DFT results

| compound | symmetry | functional | bulk modulus B0 [GPa] |
|---|---|---|---|
| SiGeN₂O | No. 4 | MACE-MPA-0+D3(BJ) (machine-learned potential) | 87 |